Simulation summary

With r2SCAN meta-GGA, we obtain for BaCaCuSi3 [Fmmm] a mean net atomic charge of Ba from Bader analysis of 1.19 e, a mean net atomic charge of Ca from Bader analysis of 1.44 e, a mean net atomic charge of Cu from Bader analysis of -0.52 e and a mean net atomic charge of Si from Bader analysis of -0.70 e. With r2SCAN+rVV10, we obtain for cubic Fr2LiYBr6 (francium lithium yttrium bromide) [Fm-3m] a mean net atomic charge of Fr from Bader analysis of 0.86 e, a mean net atomic charge of Li from Bader analysis of 0.92 e, a mean net atomic charge of Y from Bader analysis of 2.08 e and a mean net atomic charge of Br from Bader analysis of -0.79 e. With r2SCAN meta-GGA, we obtain for orthorhombic SiO2 (silicon(IV) oxide) [Pna2_1] a mean net atomic charge of Si from Bader analysis of 3.37 e and a mean net atomic charge of O from Bader analysis of -1.68 e. Calculations on rhombohedral Li4Cu3MnO8 (lithium copper manganese oxide) [R-3m] with r2SCAN+U yield a mean net atomic charge of Li from Bader analysis of 0.90 e, a mean net atomic charge of Cu from Bader analysis of 1.31 e, a mean net atomic charge of Mn from Bader analysis of 2.00 e and a mean net atomic charge of O from Bader analysis of -1.19 e. Calculations on AgPdP2O7 [C2] with r2SCAN meta-GGA yield a mean net atomic charge of Ag from Bader analysis of 1.02 e, a mean net atomic charge of Pd from Bader analysis of 1.34 e, a mean net atomic charge of P from Bader analysis of 3.87 e and a mean net atomic charge of O from Bader analysis of -1.44 e. With r2SCAN meta-GGA, we obtain for triclinic Ra2Os7O18 (radium osmium oxide) [P-1] a mean net atomic charge of Ra from Bader analysis of 1.72 e, a mean net atomic charge of Os from Bader analysis of 2.13 e and a mean net atomic charge of O from Bader analysis of -1.02 e. Calculations on PaPtBe [P63/mmc] with r2SCAN meta-GGA yield a mean net atomic charge of Pa from Bader analysis of 1.67 e, a mean net atomic charge of Pt from Bader analysis of -2.90 e and a mean net atomic charge of Be from Bader analysis of 1.22 e. Calculations on tetragonal intermetallic VCo2Zn [P4/mmm] with r2SCAN meta-GGA yield a mean net atomic charge of V from Bader analysis of 1.02 e, a mean net atomic charge of Co from Bader analysis of -0.55 e and a mean net atomic charge of Zn from Bader analysis of 0.07 e. Calculations on tetragonal intermetallic TiMoAl6 [P4/mmm] with r2SCAN meta-GGA yield a mean net atomic charge of Ti from Bader analysis of 0.87 e, a mean net atomic charge of Mo from Bader analysis of -2.09 e and a mean net atomic charge of Al from Bader analysis of 0.20 e. Calculations on tetragonal MnRhO4 (manganese rhodium oxide) [I4_1md] with r2SCAN+U yield a mean net atomic charge of Mn from Bader analysis of 2.05 e, a mean net atomic charge of Rh from Bader analysis of 1.73 e and a mean net atomic charge of O from Bader analysis of -0.94 e. Calculations on Sc8Ag2In [C2/m] with r2SCAN meta-GGA yield a mean net atomic charge of Sc from Bader analysis of 0.99 e, a mean net atomic charge of Ag from Bader analysis of -2.61 e and a mean net atomic charge of In from Bader analysis of -2.43 e. Calculations on MnRh3Al2 [P4/mmm] with r2SCAN meta-GGA yield a mean net atomic charge of Mn from Bader analysis of 0.82 e, a mean net atomic charge of Rh from Bader analysis of -1.65 e and a mean net atomic charge of Al from Bader analysis of 2.06 e. With r2SCAN meta-GGA, we obtain for rhombohedral intermetallic BaMg12Au6 [R-3m] a mean net atomic charge of Ba from Bader analysis of 1.28 e, a mean net atomic charge of Mg from Bader analysis of 1.42 e and a mean net atomic charge of Au from Bader analysis of -3.06 e. Calculations on tetragonal intermetallic LaZr2Rh2 [I4/mmm] with r2SCAN meta-GGA yield a mean net atomic charge of La from Bader analysis of 1.35 e, a mean net atomic charge of Zr from Bader analysis of 1.27 e and a mean net atomic charge of Rh from Bader analysis of -1.95 e. With r2SCAN meta-GGA, we obtain for orthorhombic NiPd3As2 (nickel palladium arsenide) [Ibam] a mean net atomic charge of Ni from Bader analysis of 0.15 e, a mean net atomic charge of Pd from Bader analysis of -0.04 e and a mean net atomic charge of As from Bader analysis of -0.01 e. With r2SCAN+U, we obtain for orthorhombic Ac2MnCrO6 (actinium manganese chromium oxide) [Cmmm] a mean net atomic charge of Mn from Bader analysis of 1.82 e, a mean net atomic charge of Cr from Bader analysis of 1.84 e, a mean net atomic charge of Ac from Bader analysis of 2.28 e and a mean net atomic charge of O from Bader analysis of -1.37 e.